LDA gives the (100) surface of Tl5BiSe4 in C2/m (8.4 Å film) an electron affinity (EA) of 4.04 eV.
HSE predicts that RbLaS₂(112̄0) in R3̄m (8.5 Å slab) has an electron affinity (EA) of 1.46 eV.